Computed values

Crystal  Symmetry  System  Theory  Remark  Result  experimental value
In2GaP3  P3m1  magnesium substituting for indium (MgIn) (site 2 of 2), 1 out of 8  PBEsol  -  substitution energy 0.17 eV  -
InGaPSb  R3m  Pb substituting for In, 1 in 7  WC  -  density of states within about 0.4 eV of the Fermi level 0.179 states/eV per atom  -
copper indium sulfide  P6_3/mmc  cadmium substituting for copper (CdCu), 1 out of 8  PBE  -  lattice constant a 3.961 Å; lattice constant c 14.19 Å; mean distance from the doped site to its 2 nearest neighbours 2.332 Å; change in volume per atom 2.139 %  -
Ni2Al5  P6_3/mmc  neutral aluminum vacancy defect (VAl) (next to 6 Al and 6 Ni), nickel-rich, 28 atoms/cell  r2SCAN  -  formation energy 0.37 eV  -
MgZnBr4  P2/m  sheet, 1-layer  PET-MAD-S 1.6+D3(BJ) (machine-learned potential)  -  cleavage energy 0.23 J/m2  -
FeB-type TiSi  Pnma  (010) surface, 7.2 Å film  RPBE  -  work function 3.82 eV  -
MoB4  Immm  neutral Mo vacancy, 25-atom cell, B-rich  LDA  doubtful: it includes the strain energy of another functional's geometry  formation energy 4.63 eV  -
In6Te3SeS2  -  sheet  PBEsol  doubtful  ionization potential 5.57 eV  -
lonsdaleite (C)  P63/mmc  (10-11) surface, 6.8 Å film, hydrogen-capped  PBE  -  distance between the film's outermost nuclei other than H 6.688 Å; shortest distance between two atoms other than H 1.529 Å  -
InGaO3  R3c  -  revPBE  doubtful: it includes the strain energy of another functional's geometry  formation energy -1.49 eV/atom  -
B20 NiSi  P213  (001) surface, 4.5 Å film  r2SCAN  -  density of states within about 0.2 eV of the Fermi level 0.297 states/eV per atom  -
platinum digermanide  -  (010) film, ca. 12 Å thick, outermost germanium exchanged for titanium  PBEsol  -  mean distance to the nearest neighbour 2.470 Å; height between the outermost atoms 11.10 Å; distance from a replaced site to the nearest atom of the rest of the film 2.459 Å  -
bismuth telluroiodide  P3m1  sheet, 1-layer  HSE06@PBE  -  computed smallest direct gap 2.511 eV  bulk BiTeI (P-3m1): band gap = 0.38 eV
GaAlSb2  Cm  (010) surface, 8.8 Å film  LDA  -  computed smallest direct gap 1.138 eV  -
Ge5Si  I-4m2  Al substituting for Si, 1 in 5  revPBE  doubtful: it includes the strain energy of another functional's geometry  substitution energy 0.20 eV  -
Ru2Ni  P-3m1  (11-20) surface, 3.9 Å film  AM05  -  density of states within about 0.2 eV of the Fermi level 1.387 states/eV per atom  -
TiNb2MoN4  P-6m2  antimony substituting for molybdenum (SbMo), 1 out of 4  PBEsol  doubtful: it includes the strain energy of another functional's geometry  substitution energy 5.79 eV  -
SrSnMoO6  P312  (11-20) surface, 10.7 Å film  HSE06@PBE  -  ionization potential 8.24 eV  -
WS2  P63/mmc  neutral W vacancy, 24-atom cell, W-rich  PBE+D3(BJ)  -  formation energy 6.45 eV  -
InGaSe2  R3m  sheet, 1-layer  LDA  -  computed band gap 1.45 eV  -
PdAuSn8  C222  -  PBE  -  density of states within about 0.4 eV of the Fermi level 0.452 states/eV per atom; energy of mixing from AuSn4 and PdSn4 in the Ccce structure 0.549 meV/atom  -
Ga3PAs2  Imm2  (100) surface, 4.0 Å film  HSE06@PBE  -  computed smallest direct gap 2.468 eV  -
MgCu2O4  C2/c  neutral copper-on-magnesium antisite (CuMg), simulation box of 28 atoms  r2SCAN  -  net spin moment of the cell 1 μB; largest spin moment on one atom 0.642 μB  -
beta-Sn-type indium antimonide(100) slab  -  film 11.6 angstroms in thickness  LDA  -  density of states within about 0.2 eV of the Fermi level 0.362 states/eV per atom  -